a short-circuited W(110)/wurtzite Al0.67Sc0.33N(0001)/W(110) capacitor (8 cation planes thick, ordered alloy with zigzag chains of the rarer cation, bcc W strained to fit the film, abrupt single-domain model, with 2/3 N added for each outermost cation at its top interface, polarized toward the top interface) was studied in PBEsol on r2SCAN+rVV10 geometries (remark: not checked against measurements), where its out-of-plane electric field Ez inside the film (negative if antiparallel to P) equals 5.7 MV/cm. Within LAK on r2SCAN geometries, an O atom (bonded to 1 In and 3 Zn; 3.37 Å from the defect) at an O vacancy (charge +2; the missing O was bonded to 2 In and 1 Zn; nearest metals In at 2.4 Å, In at 2.4 Å, Zn at 2.7 Å, Zn at 3.0 Å and Zn at 3.4 Å) in amorphous In-Zn oxide (In:Zn = 1:3) (remark: such values missed their lab check; a learned potential made the glass) is found to have a ¹⁷O C_Q of 3.09 MHz. A surface O atom (bonded to In, and to Si of the adsorbate; accepting an H bond from O; 0.6 Å above the adsorbate-free surface's top heavy atom) beside reacted SiMe3Cl (split into C3H9Si (on O) and Cl (on In)) on hydroxylated bixbyite In2O3(111) surface with 3.4 bridging OH groups per nm² (adsorbed at a surface density of 0.56 × 10¹⁴ per cm²) was studied in r2SCAN ΔSCF on r2SCAN+rVV10 geometries (remark: its lab check passed, but had no case like this; other products may be lower), where its EB(O 1s) (adsorbate-free surface E_vac = 0, calibrated to one experimental line) equals 534.11 eV, its EB(O 1s) − EB(substrate O 1s) equals 0.24 eV, its initial-state contribution to the O 1s core-level shift relative to the substrate peak equals -0.65 eV and its O 1s XPS shift due to final-state effects, measured from the substrate's own peak equals 0.89 eV. Within PBEsol, a cluster of 2 In atoms on a MoSe2 monolayer (most favorable adsorption geometry found, cluster unreacted with the surface) (remark: the same calculation in r2SCAN+rVV10 missed its lab check) is found to have an Eb = [n E_adatom/slab − E_cluster/slab − (n − 1) E_slab]/n of 0.18 eV, an adatom detachment energy (one atom, final state an isolated adatom) of 0.37 eV and a cohesive energy per atom of the adsorbed cluster, including its bonding to the surface, vs. free atoms (positive = bound) of 1.39 eV. Within r2SCAN on HSE06 geometries, the nitrogen–niobium complex (N(i)–Nb(Hf)) in baddeleyite-type HfO2 (charge +1, spin 1/2, about C1 symmetry, nucleus: O with 4 Hf at 2.13 to 2.29 Å, 2.79 Å from the atom with the most spin) (remark: this charge is never the stable one; in a test radical the isotropic part was over 25% off the all-electron value) is found to have a ¹⁷O isotropic hyperfine coupling constant of -6.57 MHz and an electron–nuclear dipolar coupling constant T for ¹⁷O (A∥ = A_iso + 2T) of -2.45 MHz. Within r2SCAN on HSE06 geometries, Cd on Ga's site next to interstitial Li in wurtzite GaN [P63mc] (charge +1, spin 1/2, about Cs symmetry, nucleus: Cd with 4 N at 2.10 to 2.21 Å and 1 Li at 2.40 Å, part of the defect, 2.19 Å from the atom with the most spin) is found to have an atomic spin population (Voronoi partitioning) of 0.027 electrons. Within r2SCAN, O interstitial near the HfO2–Si(001) interface (0.5 Å into the amorphous HfO2 from interface 1, the upper (001) face of Si against HfO2, bonded to 1 Hf + 2 Si at charge 0, bonded to 1 Hf + 1 Si at charge -2) (remark: one site in one model; includes a wider rearrangement of the stack; its rebonding leaves an atom further out short of a bond; the defect moves or rebonds away from this site; not converged with the cell's size; the same calculation in HSE06 missed its lab check) is found to have a U_eff (q = -1) of -4.30 eV. Zn(C2H5)2* → Zn(C2H5)* + C2H5* on Rh(111) with 5.0 C2H5/nm² preadsorbed (surface cell area 1.01 nm²) was studied in harmonic transition-state theory on rev-vdW-DF2 (remark: this method missed its lab check on clean surfaces' barriers; the saddle has no imaginary mode on a rigid slab; getting through the layer probably has a higher barrier; the saddle is mainly another motion than the bond's breaking; may be too fast, as any rise to the separated fragments isn't counted), where its log₁₀ of the reaction probability per gas-surface collision at 300 °C, without blocking by the layer equals -2.3.